With r²SCAN, we obtain for Fe2Nb2Ta3 (space group I4/mmm) a plasma frequency of 4.13 eV, a rms Fermi velocity of 3.97 ×10⁵ m/s, a resistivity times mean free path of 12.3 ×10⁻¹⁶ Ω m², a lowest plasma frequency of 2.76 eV, a highest plasma frequency of 4.67 eV and a resistivity times mean free path along best axis of 9.77 ×10⁻¹⁶ Ω m².

Calculations on SnPd9Zr2 (space group P4/mmm) with r²SCAN yield a plasma frequency of 2.19 eV, a rms Fermi velocity of 4.00 ×10⁵ m/s, a resistivity times mean free path of 46.3 ×10⁻¹⁶ Ω m², a lowest plasma frequency of 1.27 eV, a highest plasma frequency of 2.52 eV and a resistivity times mean free path along best axis of 35.8 ×10⁻¹⁶ Ω m².

Calculations on Ti5LaBa4O15 (space group C2/m) with r2SCAN+U yield a plasma frequency of 1.81 eV, a rms Fermi velocity of 3.44 ×10⁵ m/s, a resistivity times mean free path of 54.3 ×10⁻¹⁶ Ω m², a lowest plasma frequency of 1.59 eV, a highest plasma frequency of 1.95 eV and a resistivity times mean free path along best axis of 47.3 ×10⁻¹⁶ Ω m².

Calculations on ZnGe13Si17P (space group Pm) with r²SCAN yield a plasma frequency of 1.28 eV, a rms Fermi velocity of 3.32 ×10⁵ m/s, a resistivity times mean free path of 108 ×10⁻¹⁶ Ω m², a lowest plasma frequency of 0.45 eV, a highest plasma frequency of 1.63 eV and a resistivity times mean free path along best axis of 72.1 ×10⁻¹⁶ Ω m².

With r²SCAN, we obtain for ZnCuP (space group P3m1) a plasma frequency of 3.90 eV, a rms Fermi velocity of 7.27 ×10⁵ m/s, a resistivity times mean free path of 23.6 ×10⁻¹⁶ Ω m², a lowest plasma frequency of 2.96 eV, a highest plasma frequency of 4.30 eV and a resistivity times mean free path along best axis of 19.6 ×10⁻¹⁶ Ω m².

Calculations on Ni5CuSe8 (space group F-43m) with r²SCAN yield a plasma frequency of 2.81 eV, a rms Fermi velocity of 3.25 ×10⁵ m/s, a resistivity times mean free path of 22.5 ×10⁻¹⁶ Ω m² and a spin polarisation of current of 59 %.

With r²SCAN, we obtain for Ga2CaSr2Ge2 (space group Immm) a plasma frequency of 2.52 eV, a rms Fermi velocity of 4.78 ×10⁵ m/s, a resistivity times mean free path of 39.5 ×10⁻¹⁶ Ω m², a lowest plasma frequency of 1.07 eV, a highest plasma frequency of 3.14 eV and a resistivity times mean free path along best axis of 24.1 ×10⁻¹⁶ Ω m².

Calculations on Mn2PtZn (space group F-43m) with r²SCAN yield a plasma frequency of 5.84 eV, a rms Fermi velocity of 5.70 ×10⁵ m/s, a resistivity times mean free path of 8.73 ×10⁻¹⁶ Ω m² and a spin polarisation of current of -8 %.

Calculations on Al4Pd3Ca2Si (space group P-4m2) with r²SCAN yield a plasma frequency of 4.95 eV, a rms Fermi velocity of 6.44 ×10⁵ m/s, a resistivity times mean free path of 13.4 ×10⁻¹⁶ Ω m², a lowest plasma frequency of 3.04 eV, a highest plasma frequency of 5.67 eV and a resistivity times mean free path along best axis of 10.2 ×10⁻¹⁶ Ω m².

With r²SCAN, we obtain for Li3Cd2PtO6 (space group C2/m) a plasma frequency of 1.40 eV, a rms Fermi velocity of 1.53 ×10⁵ m/s, a resistivity times mean free path of 42.0 ×10⁻¹⁶ Ω m², a lowest plasma frequency of 1.03 eV, a highest plasma frequency of 1.66 eV and a resistivity times mean free path along best axis of 31.0 ×10⁻¹⁶ Ω m².

With r²SCAN, we obtain for In5Pt2Zr4 (space group P2/m) a plasma frequency of 2.99 eV, a rms Fermi velocity of 3.87 ×10⁵ m/s, a resistivity times mean free path of 24.4 ×10⁻¹⁶ Ω m², a lowest plasma frequency of 2.20 eV, a highest plasma frequency of 3.93 eV and a resistivity times mean free path along best axis of 16.2 ×10⁻¹⁶ Ω m².

With r²SCAN, we obtain for InZn2Ni3 (space group P4/mmm) a plasma frequency of 5.73 eV, a rms Fermi velocity of 5.33 ×10⁵ m/s, a resistivity times mean free path of 8.65 ×10⁻¹⁶ Ω m², a lowest plasma frequency of 5.64 eV, a highest plasma frequency of 5.89 eV and a resistivity times mean free path along best axis of 8.11 ×10⁻¹⁶ Ω m².